Calculated properties

KPbScCl6 in P-31c; r²SCAN+rVV10; nearest neighbours (Sc–Cl): 2.50 Å; nearest neighbours (Pb–Cl): 2.88 Å; nearest neighbours (K–Cl): 3.09 Å
Ca2RuGa6 in P-3m1; DFT-r2SCAN; nearest neighbours (Ru–Ga): 2.55 Å; nearest neighbours (Ca–Ga): 3.07 Å
Rb6ZnTe4 in P63mc; r²SCAN+rVV10; nearest neighbours (Zn–Te): 2.73 Å; nearest neighbours (Rb–Te): 3.58 Å
TiV2Mo2 in Cmcm; DFT-r2SCAN; nearest neighbours (V–Mo): 2.54 Å; nearest neighbours (Ti–Mo): 2.62 Å
Dy3Cu3Sb4 in I-43d; DFT-r2SCAN; nearest neighbours (Cu–Sb): 2.65 Å; nearest neighbours (Dy–Cu): 2.92 Å
C10H6N4O5Zn in P-1; r²SCAN+rVV10; nearest neighbours (O–H): 0.98 Å; nearest neighbours (N–H): 1.02 Å; nearest neighbours (C–H): 1.08 Å; nearest neighbours (C–O): 1.25 Å; nearest neighbours (C–N): 1.31 Å; nearest neighbours (C–C): 1.39 Å
NaLiCdF4 in Imma; DFT-r2SCAN; nearest neighbours (Li–F): 1.94 Å; nearest neighbours (Cd–F): 2.19 Å; nearest neighbours (Na–F): 2.27 Å
C14H16N2O2S4 in P21/c; r²SCAN+rVV10; nearest neighbours (H–N): 1.02 Å; nearest neighbours (C–H): 1.09 Å; nearest neighbours (C–O): 1.23 Å; nearest neighbours (C–N): 1.36 Å; nearest neighbours (C–C): 1.40 Å; nearest neighbours (C–S): 1.75 Å